Simulation summary

| Formula | Case | Method | Remark | Result |
|---|---|---|---|---|
| gas-phase reaction CH3CHNC(CH3)NC(CH2)CH3 → CH3CHNCNC(CH2)CH3 + CH3 | - | a collision-limit estimate on PBE0-D3(BJ) with Lindemann falloff | not checked against measurements | log k upper limit (base 10, k in s⁻¹) at 300 °C and 100 Pa N₂ -9.5 |
| fourth transition state in the aqueous cleavage of the Si-N bond of SiF3-N(SiH3)2 (a cluster model of silicon nitride) by HF2⁻ with NH4⁺ | 3 further explicit waters, etchant at 1 mol/L, its parts already together, associative path; at this point: Si-N breaks | B3LYP-D4/C-PCM | - | Si–N(leaving group) distance 3.239 angstrom; magnitude of the imaginary frequency ν‡ 55 cm^-1 |
| free-standing (011) slab of polar orthorhombic (Pca21) HfO₂ with 6 cation layers | polar axis c, with 1 × (F⁻ added on the positive face and O replaced by F on the negative face) per 37 Å² cell | r2SCAN+rVV10 | not checked against measurements; the k-mesh can miss a band edge | ionization energy at the positive polar face 8.21 eV; ionization potential of the negatively polarized surface 6.25 eV; electron affinity χ of the positively poled surface 3.89 eV; electron affinity of the negative polar surface 1.93 eV; calculated band gap (counting any surface states) 4.32 eV |
| Y- and Ta-codoped o-ZrO₂ (Pca2₁), Y at 3.12% and Ta at 3.12% of the cation sublattice | stress-free, one quasi-random Zr30YTaO64 cell, uniform polarization reversal with oxygen crossing the cation planes, through Pbcm | r2SCAN+rVV10 | - | mean anion shift relative to the cation sublattice 0.699 angstrom; Z* of an anion averaged over its travel -2.02 e |
| c-BN | beryllium incorporated on the boron sublattice, charge -1, no free-carrier scattering, 1e20 defects/cm³ | r2SCAN + T-matrix and Boltzmann transport | this method missed its lab check on dopants that give free carriers; the defect's scattering is probably a little low | lattice thermal conductivity κL at 300 K including only the force-constant perturbation of the defect 685 W/m-K |
| amorphous InGaZnO₄ with 6.9 OH/nm² | reaction O-Si(SiCl3)Cl2* + H2O → O-Si(SiCl3)Cl(OH)* + HCl (co-reactant's ligand exchange; following O-H* + Si2Cl6 → O-Si(SiCl3)Cl2* + HCl; the grafted Si is bonded to one O of the surface; SiCl3 = trichlorosilyl), 1.16 nm² cell | transition-state theory on HSE06-D3(BJ)//r2SCAN+rVV10 | r2SCAN+rVV10 missed its lab check on barriers; one patch of a glass that a learned potential made | log rate (base 10, s⁻¹ per free site) with the gas at 1 Torr as the initial state, at 100 °C 1.3; log rate (base 10, s⁻¹ per free site) with the gas at 1 Torr as the initial state, at 200 °C 1.4; log rate (base 10, s⁻¹ per free site) with the gas at 1 Torr as the initial state, at 300 °C 1.5; log rate (base 10, s⁻¹ per free site) with the gas at 1 Torr as the initial state, at 400 °C 1.6; base-10 logarithm of the rate constant (s⁻¹) at 100 °C, with an intermediate as the initial state 1.7; base-10 logarithm of the rate constant (s⁻¹) at 200 °C, with an intermediate as the initial state 4.1 |
| the gas-phase ion-pair formation e⁻ + SiFBrI2 → SiFBrI⁺ + I⁻ + e⁻ | - | CCSD(T)//ωB97X-D3(BJ) | not checked against measurements | 0 K thermochemical threshold energy 7.75 eV |
| the gas-phase ion-pair formation e⁻ + MoO2Cl2 → MoOCl2⁺ + O⁻ + e⁻ | - | B2GP-PLYP-D3(BJ)//ωB97X-D3(BJ) | not checked against measurements | 0 K thermochemical threshold energy 14.05 eV |